Calculated properties

Within r2SCAN on r2SCAN+rVV10 geometries, a C atom (bonded to O and Co; one of 2 alike) of intact adsorbed dicobalt hexacarbonyl tert-butylacetylene on uncovered (111) face of copper (at a coverage of 0.67/nm²) (remark: partly dissociated, with a bond stretched by over 18%) is found to have a Bader charge on C in the ground state of 1.01 e, a Q_Bader of C (final state, incl. core-hole charge) of 0.37 e, a ΔN_Bader of the adsorbate (core-hole state minus ground state, overestimates charge transfer) of 0.90 and a max–min spread in initial-state C 1s chemical shifts among like atoms of 0.17 eV.
Within r2SCAN+rVV10 with PBEsol's Born charges and ε∞, the 8-formula-unit SrTiO3 perovskite supercell with 3 Nd substituted for Sr and 3 Al for Ti (single quasirandom supercell, lattice fixed at its zero-stress parameters, P1 symmetry, a ≤ b ≤ c in pseudocubic notation, single-domain state at 0 K) (remark: this method missed its lab check; the cell is polar, so this may be a frozen ferroelectric's response; omits the quantum motion that keeps real SrTiO3 non-polar) is found to have a lowest principal value of the static dielectric constant κ of 41.7, a middle eigenvalue of the static dielectric tensor of 89.9 and a largest principal static dielectric constant of 116.
The reaction PH3(g) → PH2* + H* (dissociative adsorption; PH2 goes to the In atom and H to the As atom) at a threefold atom at the trench's edge and the dimer atom that it bears (bare In and bare As) on clean InAs(001) β2(2×4) (2.96 nm² simulation cell) was studied in HSE06-D3(BJ)//r2SCAN+rVV10 (remark: not checked against measurements), where its reactant adsorption energy (negative if bound) equals -0.80 eV and its E_rxn (product vs. separated reactants) equals -0.76 eV.
Al on Si's site next to Ga on Si's site in α-quartz SiO2 in P3221 (charge -1, spin 1/2, about C1 symmetry, nucleus: Ga with 4 O at 1.78 to 1.90 Å, part of the defect, 1.9 Å from the atom with the most spin) was studied in r2SCAN on HSE06 geometries (remark: the isotropic part lacks core polarization; in a test radical the isotropic part was over 25% off the all-electron value), where its gallium-69 contact hyperfine constant equals -83.7 MHz and its anisotropic part (A∥ − a_iso)/2 of the ⁶⁹Ga hyperfine interaction equals 1.88 MHz.
the second transition state in the aqueous cleavage of the Si-N bond of Si(NHSiH3)2(NH2)-NH2 (a cluster model of silicon nitride) by HF with HCl (3 further explicit waters, etchant at 1 mol/L, its parts already together, associative path; at this point: Si-N breaks) was studied in ωB97M-V/SMD//B3LYP-D4, where its WBI(Si–N_leaving) equals 0.14, its intrinsic atomic orbital (IAO) charge on the Si center equals 1.85 e and its leaving N atom charge (IAO) equals -0.83 e.
Within DD-PBE0 on HSE06 geometries, a Si_Zr-Y_Zr pair in m-ZrO2 (q = 0, S = 1/2, approximately C1 symmetry) (remark: a lower, rearranged state exists) is found to have an integrated spin density summed over all O sites of 1.03 electrons, an integrated spin density summed over all Si sites of 0.00 electrons, an integrated spin density summed over all Y sites of 0.00 electrons and an integrated spin density summed over all Zr sites of -0.03 electrons.
An O atom (neighbours Ga at 1.83 Å (which has 4 O), Zn at 1.95 Å (4 O), Zn at 2.04 Å (4 O), Zn at 2.10 Å (5 O)) in non-crystalline Ga-Zn oxide of metal composition Ga:Zn = 1:5 (quenched structure 2, no defects, broadening of 1 eV, energy axis shifted so the ZnO peak matches experiment) was studied in r2SCAN with half a core hole (remark: not checked against measurements; a learned potential made the glass), where its maximum cross-section σ_max of the 1st of 5 O K-edge absorption peaks equals 0.99 Mb, its σ_peak (O K-edge, 2nd of 5 peaks) equals 1.16 Mb, its maximum cross-section of the 3rd of 5 peaks in the O K-edge absorption spectrum equals 1.07 Mb, its absolute height of the 4th of 5 oxygen K-edge XAS peaks equals 0.75 Mb and its absolute height of the 5th of 5 oxygen K-edge XAS peaks equals 0.52 Mb.
Within r2SCAN on HSE06 geometries, a C_Si-Ti_Si pair in β-Si3N4 in P63/m, no. 176 (charge +1, spin 1/2, about C1 symmetry, nucleus: N with 2 Si at 1.72 Å, with the most spin) is found to have a quadrupolar coupling constant CQ for nitrogen-14 of 4.91 MHz and an atomic spin population (Voronoi partitioning) of 0.753 electrons.
Ni_Hf in monoclinic HfO2 in P21/c, no. 14 (-2 charge state with 2 unpaired e⁻) was studied in DFT-PBEsol, where its Ni–O distance (7th nearest O atom) equals 2.70 angstrom and its Ni–O stretching force constant for the 7th nearest O atom equals -0.5 eV/Å².
Within r2SCAN-D4//ωB97X-D3(BJ), the reaction of SiClF2CH3 with HF to form SiClF3 and CH4 in the gas phase (remark: the same calculation in ωB97M-V missed its lab check on activation energies) is found to have a ΔH‡(298 K) relative to separated reactants on the singlet surface of 128.0 kJ/mol.
Atomic sulfur adsorbed on the (0001) surface of hexagonal Ru in P63/mmc, no. 194 (close-packed A step with fourfold microfacet, stepped (01-19) without reconstruction (A and B steps alternate, average terrace width 10.5 Å), S* in a terrace-center fcc hollow, 3-fold coordinated by terrace Ru, 8.1 Å of step per S*) was studied in r2SCAN+rVV10 on rescaled PBEsol geometries (remark: not checked against measurements), where its energy relative to the most stable terrace site equals 0.15 eV.
An ordered monolayer of the carboxylic acid C3H6O2 (R-COOH → RCOO* + ½ H2, R = ethyl) on uncoated RuAl(110) substrate (packing density 5.32 molecules/nm², 2 per supercell) was studied in rev-vdW-DF2 (remark: r2SCAN+rVV10's magnetism here may be an artefact), where its mean molecule–substrate bond count equals 2 per molecule, its average adsorbate–substrate bond length d(O–Al) equals 1.90 angstrom and its average adsorbate–substrate bond length d(O–Ru) equals 2.12 angstrom.
Within DFT (r2SCAN), an In atom (bonded to 6 O; 3.97 Å from the defect) at an O vacancy holding one H (charge +1; as H on metal; the missing O was bonded to 2 In, 1 Ga and 1 Zn; nearest metals In at 2.0 Å, In at 2.1 Å, Ga at 2.7 Å, Zn at 2.9 Å and Zn at 3.0 Å) in In-Ga-Zn oxide (amorphous, 3:2:1 metal atomic ratio) (remark: not checked against measurements; a learned potential made the glass; without the cell's charged background, about 0.2 eV higher per unit of positive charge; with the core hole its sign may differ) is found to have an initial-state In 1s core-level shift (CLS) from the mean In binding energy in the defect-free film of -0.26 eV and a ΔEB(In 1s, initial state) with respect to the same site in the defect-free cell of -0.09 eV.
Within DFT (LDA), a bilayer of BiTeBr (Te-Bi-Br from the bottom) sliding from AbC AcB to AbC BaC stacking (sites lettered from the bottom, anions in capitals) (remark: not checked against measurements; the LDA lacks long-range dispersion) is found to have an interlayer binding energy per area in AbC BaC stacking of 10.56 meV/Å^2.
A Vac_P-H_i pair in cubic InP in F-43m, no. 216 (charge +1, spin 1/2, about Cs symmetry, nucleus: P with 4 In at 2.56 Å, 6.54 Å from the atom with the most spin) was studied in r2SCAN on HSE06 geometries (remark: this charge is never the stable one), where its atomic spin population (Voronoi partitioning) equals 0.014 electrons.
Within r2SCAN on r2SCAN+rVV10 geometries, a free-standing (0001) film of 7 cation layers cut from wurtzite (P63mc) ZnO (2×2 cell, with 2 × (OH⁻ added on the positive face and H⁺ added on the negative face), doped with 1 Be for Zn per 36 Å² cell, dopants in the outermost cation layer at the polarization's negative face) (remark: not checked against measurements) is found to have a solution energy (taking up wurtzite BeO and giving off wurtzite ZnO) of 0.359 eV per Be.
Within DFT (r2SCAN), an O atom (bonded to 1 In and 3 Zn; 3.79 Å from the defect) at interstitial H (charge -1; as H on metal; nearest metals In at 1.8 Å, Zn at 1.9 Å, Zn at 2.1 Å, In at 2.9 Å and In at 2.9 Å) in non-crystalline In-Zn oxide of metal composition In:Zn = 1:2 (remark: not checked against measurements; a learned potential made the glass; usually not the lowest form at this charge; without the cell's charged background, about 0.2 eV higher per unit of positive charge; with the core hole its sign may differ) is found to have an initial-state O 1s core-level shift (CLS) from the mean O binding energy in the defect-free film of -0.18 eV and a ΔEB(O 1s, initial state) with respect to the same site in the defect-free cell of -0.06 eV.
W_i in ZB GaAs (charge +1, spin 1/2, about C3v symmetry, nucleus: As with 4 Ga at 2.46 to 2.50 Å and 1 W at 2.89 Å, 2.89 Å from the atom with the most spin, mean of 3 alike) was studied in hybrid DFT (HSE06) (remark: the isotropic part lacks core polarization; in a test radical the isotropic part was over 25% off the all-electron value), where its arsenic-75 hyperfine tensor eigenvalue with the smallest absolute value equals -4.81 MHz, its ⁷⁵As hyperfine principal component A2 (ordered by magnitude) equals -7.56 MHz and its principal HFCC A(⁷⁵As), greatest in magnitude equals -15.5 MHz.
the gas-phase dissociation SbH(tBu)2 → Sb(tBu)2 + H was studied in CCSD(T)//ωB97X-D3(BJ) (remark: not checked against measurements), where its dissociation energy at 0 K equals 2.83 eV.
H interstitial in 2:3:1 (In:Ga:Zn) amorphous In-Ga-Zn oxide (realization no. 2 of the 174-atom cell) was studied in HSE06 (relaxed in HSE06) + transition-state theory with r2SCAN prefactors (remark: a learned potential made the glass; the activation energy is too high, to judge by measurements), where its base-10 logarithm of the diffusivity prefactor D0 in cm²/s in the +1 charge state, 100–400 °C equals -1.6.
gaseous Zn(Me-amd) (name: (N,N'-dimethylacetamidinato)zinc) was studied in G0W0@ωB97X-D3(BJ)//ωB97X-D3(BJ) (remark: not checked against measurements), where its vertical ionization energy from occupied level 1 (counted from the HOMO, degenerate levels as one) equals 6.9 eV, its vertical ionization energy from occupied level 2 (counted from the HOMO, degenerate levels as one) equals 7.8 eV, its vertical ionization energy from occupied level 3 (counted from the HOMO, degenerate levels as one) equals 10.0 eV, its vertical ionization energy from occupied level 4 (counted from the HOMO, degenerate levels as one) equals 10.3 eV, its vertical ionization energy from occupied level 5 (counted from the HOMO, degenerate levels as one) equals 10.6 eV and its vertical ionization energy from occupied level 6 (counted from the HOMO, degenerate levels as one) equals 11.1 eV.
A freestanding 3.11-nm-thick (110)-oriented thin film of tetragonal CuAl2 in I4/mcm, no. 140 (29-atomic-layer slab with two Al-terminated surfaces, each cleaved 1.35 Å above the underlying Al layer, top side carrying an ordered H adlayer of 4.9 × 10¹⁴ atoms/cm²) was studied in PBEsol on rescaled r2SCAN geometries (remark: this method missed its lab check on elements' work functions), where its average work function of the top and bottom surfaces equals 4.34 eV.
Within r2SCAN-D4/SMD//B3LYP-D4 with 12 explicit outer waters, the equilibrium [TaO(OH)4(H2O)]⁻ + C9H7NO ⇌ [TaO(C9H6NO)(OH)3]⁻ + 2 H2O in aqueous solution (ligand, in any protonation state: 8-hydroxyquinolinate) (remark: not checked against measurements, and ωB97M-V/SMD's mean absolute error on binding constants is 2.5 log units) is found to have a log K at 25 °C of 10.4.
Fe_i in cubic BN (q = -1, S = 1/2, n_def = 1 × 10²⁰ cm⁻³, no scattering by free electrons or holes) was studied in r2SCAN + T-matrix and Boltzmann transport (remark: this method missed its lab check on dopants that give free carriers; the defect's scattering is probably a little low; leaves out scattering by the defect's spin or reorientation), where its mean phonon-defect scattering rate τ⁻¹ at 3 THz from the force-constant perturbation VK alone equals 0.77 ns⁻¹, its mean phonon-defect scattering rate τ⁻¹ at 4 THz from the force-constant perturbation VK alone equals 3.0 ns⁻¹, its mean phonon-defect scattering rate τ⁻¹ at 6 THz from the force-constant perturbation VK alone equals 86 ns⁻¹, its mean phonon-defect scattering rate τ⁻¹ at 8 THz from the force-constant perturbation VK alone equals 100 ns⁻¹, its mean phonon-defect scattering rate τ⁻¹ at 12 THz from the force-constant perturbation VK alone equals 210 ns⁻¹ and its mean phonon-defect scattering rate τ⁻¹ at 16 THz from the force-constant perturbation VK alone equals 220 ns⁻¹.
lattice diffusion of Zn in Mo was studied in DFT (r2SCAN) (remark: this method missed its lab check), where its Em(Zn_Mo–V_Mo) equals 1.48 eV.
solid Fe(C6H4N)(C5H5) (C6H4N has SMILES [N-]=C=C1C=CC=C1) (molecular P212121 phase with a 4-formula-unit primitive cell) was studied in r2SCAN-D4//rev-vdW-DF2 (remark: the same calculation in rev-vdW-DF2 missed its lab check on differences between like compounds; melting and decomposition are ignored; this method overstates metal-organics' vapor pressures, on average over tenfold), where its log10 vapour pressure (Pa) at 25 °C equals 0.1, its log10 vapour pressure (Pa) at 50 °C equals 1.2, its log10 vapour pressure (Pa) at 100 °C equals 3.1, its log10 vapour pressure (Pa) at 150 °C equals 4.6 and its sublimation point at 1 Torr equals 345 K.
Within DFT-PBEsol, phosphorus at the coincidence-lattice interface between the (001) faces of Cu and TiN (one impurity atom per 0.83 nm², near-coincidence match of 13:9 surface cells, in-plane rotation 33.7°, misfit accommodated by straining TiN 1.5% and 1.5%) (remark: the same calculation in r2SCAN missed its lab check; an idealized interface, with no sites tried inside the TiN) is found to have a Rice-Wang change in cleavage work per impurity atom (negative when embrittling), impurity left on the Cu side of the cleaved interface of -0.85 eV.
Within PBEsol on HSE06 geometries, a Vac_O-Vac_Si pair in tetragonal ZrSiO4 in I41/amd, no. 141 (charge -1, spin 1/2, about C1 symmetry, nucleus: Si with 4 O at 1.62 to 1.63 Å, 3.74 Å from the atom with the most spin) (remark: this charge is never the stable one; the isotropic part lacks core polarization) is found to have a ²⁹Si a_iso of -27.4 MHz and an anisotropic ²⁹Si hyperfine constant b (A∥ = a + 2b) of -3.17 MHz.
A Ga atom (in C2H6Ga; bonded to 2 C, and to Br of the surface) of reacted GaMe3 (split into C2H6BrGa (with Br from the slab, with no bond to the surface) and CH3 (on Si)) on Si(100)-(2×1), with one Br on each dimer atom (coverage 0.85 per nm²) was studied in PBEsol ΔSCF on r2SCAN+rVV10 geometries (remark: not checked against measurements; other products may be lower), where its Ga 2p3/2 BE shift vs. Ga with 3 C neighbors in gaseous Me3Ga equals -0.25 eV.
Within LAK on r2SCAN geometries, a Ga atom (bonded to 4 O at 1.83 to 1.91 Å) in non-crystalline Ga-Zn oxide of metal composition Ga:Zn = 5:1 (defect-free, melt-quenched sample 6) (remark: such values missed their lab check; a learned potential made the glass) is found to have a ⁷¹Ga quadrupolar coupling constant C_Q of -18.8 MHz.
Na on In's site in bixbyite In2O3 in Ia-3 (on the In site with 6 O neighbours at a mean 2.19 Å, net spin 1 μB at charge +1 and 0 μB at charge 0) was studied in hybrid DFT (HSE06) (remark: the same atoms are lower as another defect; the carrier changes its orbital on the way; from an extrapolated curve; such barriers missed their lab check, and real ones can be far lower), where its non-radiative electron-capture barrier by Marcus theory, starting from charge state +1 equals 0.33 eV.
A C atom (in C8H21N2Si; bonded to 3 C and N; C-C 1.52 to 1.53 Å, C-N 1.52 Å) of reacted SiH2(NHtBu)2 (split into C8H21N2Si (on Co and Si) and H (on Co and Si)) on (111)-oriented CoSi2 with a bare surface ending in the atomic planes Si, Co, Si (at a coverage of 0.91/nm²) was studied in r2SCAN ΔSCF on r2SCAN+rVV10 geometries (remark: not checked against measurements; other products may be lower), where its core-level C 1s binding-energy shift (relative to C bonded to N and 3 C in gaseous SiH2(NHtBu)2, after adding the adsorbate-free surface's work function) equals -0.01 eV.